The (101) facet of lanthanum titanium vanadium oxide (La₂Ti₃VO₁₀) (space group No. 119) (outermost layer O, subsurface La, O and VO and, on the other side, outermost layer La, subsurface O) was studied in r2SCAN meta-GGA, where its mean surface energy equals 1.22 J/m² and its mean tensile surface stress averaged over directions equals 1.6 N/m.
Within r2SCAN+rVV10, HgCdTe2 (space group Pbcn) is found to have an energy above hull of 29 meV/atom, a cohesive energy of 2.08 eV/atom, a density of 7.12 g/cm³ and a formation energy with spin-orbit coupling of -0.309 eV/atom.
Within HSE06 hybrid DFT, V(O) in monoclinic lanthanum dititanate (position 2a, x/a = 0.4, y/b = 0.76, z/c = 0.06) (remark: further charges may be stable) is found to have an emission width at 300 K (hole capture at charge +1) of 0.69 eV.
Br(Se) in 2H β-gallium(II) selenide was studied in r2SCAN+rVV10 with HSE06 band edges, where its transition level above valence band (+1/0) equals 1.24 eV, its transition level below conduction band (+1/0) equals 0.64 eV, its transition level above valence band (0/-1) equals 1.32 eV and its transition level below conduction band (0/-1) equals 0.56 eV.